formula, system, theory, remark, "calculated bandgap shift upon doping, measured between the host-like band edges [eV]"
P63mc 4H-SiC with 6.25% Sb occupancy of the Si sublattice (3.0×10²¹ cm⁻³), "dopants: neutral and periodic, site: quasi-cubic, neighbors: 4 C, lattice: undoped r2SCAN, site symmetry: 3m, SOC: off", TASK on r²SCAN geometries, "the same calculation in HSE06 missed its lab check; another form is close in energy, and other methods may prefer it", -0.165
"InP:Mg (F-43m, [Mg] = 1.2×10²¹ cm⁻³, 6.25% of the In sublattice)", "neutral dopants in a periodic supercell, lattice constants fixed at the undoped r2SCAN+rVV10 values, without SOC", HSE06 on r²SCAN geometries, this method missed its lab check, 0.085
"β-Ga₂O₃:Cl (C2/m, [Cl] = 6.3×10²⁰ cm⁻³, on 1.11% of O sites)", "periodic array of neutral dopants, site beside 3 Ga (1 of them tetrahedral), at the undoped r2SCAN lattice, no spin-orbit coupling", DFT (r2SCAN), the same calculation in HSE06 missed its lab check, 0.000
Ge (Fd-3m) with Pb on 1.56% of the Ge sites (6.8×10²⁰ cm⁻³), "periodic array of neutral dopants, at the undoped r2SCAN lattice, no spin-orbit coupling, conduction band edge taken at L", DFT (r2SCAN), the same calculation in HSE06 missed its lab check; other states lie between the host-like edges; the band edge that is followed isn't the host's outermost in this method, -0.037